Simulation summary

heavily zinc-doped 4H-SiC (P6_3mc) with 1.56% silicon-site substitution (7.6×10²⁰ cm⁻³), neutral impurity under periodic boundary conditions, hexagonal-layer site surrounded by 4 C, site-symmetry group 3m, cell held at the undoped r2SCAN lattice, without spin-orbit coupling by HSE06 on r²SCAN geometries (remark: not checked against measurements; another form is close in energy, and other methods may prefer it) -> energy shift of the bottom of the conduction band on doping, with the cores of the host atoms lined up 0.070 eV, spectral weight retained by the conduction band edge 98 %, Zn character of the CBM 0.5 %, minority-minus-majority spin splitting of the conduction band minimum (CBM) 0.012 eV
cadmium-doped SiGe (F-43m) with a dopant concentration of 7.3×10²⁰ atoms/cm³ (3.12% of the silicon replaced), periodically doped ordered alloy, neutral impurities, r2SCAN cell parameters from before doping, excluding SOC by LAK on r²SCAN geometries (remark: not checked against measurements; its carriers are neither clearly free nor bound) -> energy shift of the bottom of the conduction band on doping, with the cores of the host atoms lined up 0.068 eV, spectral weight retained by the conduction band edge 97 %, Cd character of the CBM 0.9 %, minority-minus-majority spin splitting of the conduction band minimum (CBM) 0.013 eV
cubic BN (F-43m) with Si at 6.25% of the N positions and a dopant density of 5.3 × 10²¹ /cm³, ordered neutral dopants, r2SCAN lattice parameters of the pristine host, site symmetry -43m, spin-orbit coupling neglected by r2SCAN (remark: not checked against measurements; another form is close in energy, and other methods may prefer it; its carriers are neither clearly free nor bound) -> energy shift of the bottom of the conduction band on doping, with the cores of the host atoms lined up 0.033 eV, spectral weight retained by the conduction band edge 95 %, Si character of the CBM 8.0 %, minority-minus-majority spin splitting of the conduction band minimum (CBM) 0.075 eV
InGaZnO4 (R3m) with B on 25% of the Zn sites (3.1×10²¹ cm⁻³), crystal with Ga and Zn in separate layers, periodic array of neutral dopants, at the undoped r2SCAN lattice, site symmetry m, no spin-orbit coupling by TASK on r²SCAN geometries (remark: not checked against measurements; the host is distorted throughout the cell; another form is close in energy, and other methods may prefer it) -> energy shift of the bottom of the conduction band on doping, with the cores of the host atoms lined up -0.210 eV, spectral weight retained by the conduction band edge 92 %, B character of the CBM 1.0 %
HfS2 (P-3m1) with As on 2.08% of the S sites (6.2×10²⁰ cm⁻³), bulk layered crystal, periodic array of neutral dopants, at the undoped r2SCAN+rVV10 lattice, no spin-orbit coupling by TASK on r²SCAN+rVV10 geometries (remark: not checked against measurements) -> energy shift of the bottom of the conduction band on doping, with the cores of the host atoms lined up 0.016 eV, spectral weight retained by the conduction band edge 100 %, As character of the CBM 0.2 %, minority-minus-majority spin splitting of the conduction band minimum (CBM) 0.009 eV
2H-MoS2 (P63/mmc) with Si on 2.08% of the S sites (7.7×10²⁰ cm⁻³), bulk layered crystal, periodic array of neutral dopants, at the undoped r2SCAN+rVV10 lattice, no spin-orbit coupling by TASK on r²SCAN+rVV10 geometries (remark: not checked against measurements) -> energy shift of the bottom of the conduction band on doping, with the cores of the host atoms lined up 0.004 eV, spectral weight retained by the conduction band edge 94 %, Si character of the CBM 0.1 %
2H-MoTe<sub>2</sub> (P63/mmc) doped on the Te site to As/(As + Te) = 6.25% (1.6×10²¹ cm⁻³), periodically doped bulk layered solid, neutral dopants, cell held at the pristine r2SCAN+rVV10 size and shape, no spin-orbit interaction by TASK on r²SCAN+rVV10 geometries (remark: not checked against measurements; its carriers are neither clearly free nor bound) -> energy shift of the bottom of the conduction band on doping, with the cores of the host atoms lined up 0.076 eV, spectral weight retained by the conduction band edge 92 %, As character of the CBM 0.4 %
heavily magnesium-doped 4H-SiC (P6_3mc) with 1.56% silicon-site substitution (7.6×10²⁰ cm⁻³), ordered neutral k-site dopants, 4 C neighbors, undoped-host lattice (r2SCAN), site sym. 3m, w/o SOC by TASK on r²SCAN geometries (remark: not checked against measurements; another form is close in energy, and other methods may prefer it) -> energy shift of the bottom of the conduction band on doping, with the cores of the host atoms lined up 0.042 eV, spectral weight retained by the conduction band edge 99 %, Mg character of the CBM 0.2 %, minority-minus-majority spin splitting of the conduction band minimum (CBM) 0.003 eV
P-doped 2H-MoTe<sub>2</sub> (P63/mmc) with 1% of Te sites substituted (2.6×10²⁰ cm⁻³), periodically doped bulk layered solid, neutral dopants, cell held at the pristine r2SCAN+rVV10 size and shape, no spin-orbit interaction by TASK on r²SCAN+rVV10 geometries (remark: not checked against measurements) -> energy shift of the bottom of the conduction band on doping, with the cores of the host atoms lined up 0.015 eV, spectral weight retained by the conduction band edge 98 %, P character of the CBM 0.1 %, minority-minus-majority spin splitting of the conduction band minimum (CBM) 0.010 eV